Computed values

Compound	Space group	System	Theory	Remark	Result
Ga in place of one Al atom 2.9 Å below the Al-terminated NiAl(100) surface	-	-	RPBE on rescaled rev-vdW-DF2 geometries	the same calculation in rev-vdW-DF2 missed its lab check on pure metals	segregation energy E_seg with respect to the same type of site at a depth of 5.7 Å (negative if this site is favoured) -0.01 eV
titanium	P63/mmc	substitutional Bi on the Ti site at the maximum of the generalized stacking fault energy (GSFE) curve for 1/3[-12-10] slip on the (10-10) plane	PBEsol on r2SCAN geometries	not checked against measurements	segregation energy at the site closest to the fault plane (negative = bound) -0.122 eV; minimum segregation energy among sites near the fault, negative if attractive -0.367 eV